First-principles data

| Crystal | Space group | Case | observed | Theory | Theoretical band gap [eV] |
|---|---|---|---|---|---|
| Sc6MnGa5(001) surface | Immm | d_slab = 20.8 Å | - | PBEsol | 0.00 |
| SnGe4S2Te3 | R3m | - | - | PBEsol | 0.33 |
| MgZrZn2(110) surface | Fm-3m | d_slab = 11.5 Å | - | HSEsol | 0.00 |
| Hg3CdSe2Te2 | Cm | - | - | HSE06 | 0.00 |
| CuPSe | Pnma | - | - | HISS | 0.00 |
| Ba2NH | P-3m1 | - | - | HSE06 | 2.41 |
| V4N3 | I4/mmm | (100) surface, 4.0 Å film | - | HISS | 0.00 |
| Cu2O | Cmcm | (110) surface, 13.1 Å film | bulk Cu2O (Pn-3m): band gap 2.0 eV (0 K) | PBEsol | 0.44 |
| Ga2SiSe | I-42d | - | - | HSE06 | 1.77 |
| Ta2NbAsP2 | Amm2 | (110) surface, 9.5 Å film | - | PBEsol | 0.00 |
| Ni2AlP | P21/c | (001) surface, 7.8 Å film | - | HSE06 | 0.00 |
| Ca6HfSe5S3 | Fmm2 | - | - | WC | 1.92 |